Computed values

[PET-MAD-S 1.6 (machine-learned potential)] HfSiGe2O8 [Cmmm]: shear modulus (VRH average) = 142.3 GPa, aggregate Young's modulus Y (VRH) = 357.1 GPa, Poisson's ratio νH in the Hill approximation = 0.255, polycrystalline P-wave velocity = 7.946 km s⁻¹, polycrystalline shear wave velocity = 4.558 km s⁻¹, θD from the mean sound velocity = 706.9 K
[SevenNet-l3i5 (machine-learned potential)] CuIn2 [Fm-3m] (remark: without LO-TO splitting): highest-frequency Γ mode without LO–TO splitting = 133 cm-1
[DFT (r2SCAN)] monoclinic AlNbO₄ [No. 13]: shortest O nearest-neighbour distance = 1.880 Å, distance from O to its farthest first-shell neighbor = 2.151 Å
[DFT-PBEsol] trigonal Zn₂Cd₄SeTe₅ [No. 156], -3% biaxial strain in the (0001) plane: strain energy per atom = 14.54 meV atom⁻¹, ⟨σ∥⟩ (tension positive) = -2.576 GPa
[MS1] Er2SbO2 [I4/mmm], on the lattice of La2SbO2: density of states within about 0.2 eV of the Fermi energy = 2.182 states/eV per atom, spin polarization near EF = -92.69 %, highest spin magnetic moment among all atomic sites = 2.699 μB
[DFT-PBEsol] Mg2CdZnTe4 [Pmm2]: harmonic mean of the directional hole effective masses = 0.279 m0, shear modulus (VRH average) = 14.31 GPa, aggregate Young's modulus Y (VRH) = 38.39 GPa, largest normal-mode wavenumber at the simulation cell's Brillouin-zone center = 263.3 cm-1, enthalpy of mixing ΔH_mix from the Pmm2 end members Cd₃ZnTe₄ and Mg₃ZnTe₄ = 2.333 meV atom⁻¹, Poisson's ratio νH in the Hill approximation = 0.341
[DFT-PBEsol] ZnAl2SeTe3 [P1], -2.25% uniaxial strain along [001], other dimensions held (remark: without LO-TO splitting): highest-frequency Γ mode without LO–TO splitting = 350 cm-1
[N12] trigonal In₂AlP₂As [No. 156], +1% biaxial strain in the (0001) plane: atomic volume = 24.4 Å³/atom
[PET-MAD-S 1.6 (machine-learned potential)] rhombohedral NaInS₂ [No. 160]: lowest zone-center optical phonon frequency (negative if imaginary) = 108.0 cm-1
[r2SCAN+D3(BJ)-ATM+SOC] tetragonal Hf₃Nb₅Ru₄ [No. 139]: atomic volume = 17.1 Å³/atom
[DFT (LDA)] monoclinic Rb₄SiCN₄ [No. 12], on the lattice of K4SiCN4: calculated lowest direct band-gap energy E_dir = 1.400 eV
[SCAN] Sc2InAl2N5 [R-3m]: electron effective mass m* = 0.46 m0